Computed values

We ran r²SCAN+DMFT at 600 K with a fixed double counting, paramagnetic on Zr6MnRu3Ga2O2 [R-3m] (double counting: fixed, bands: r2scan, kelvin: 600) and found that its energy gap from paramagnetic DMFT is 0.0 eV and its DMFT local moment μ_loc (instantaneous) is 2.64 Bohr magnetons.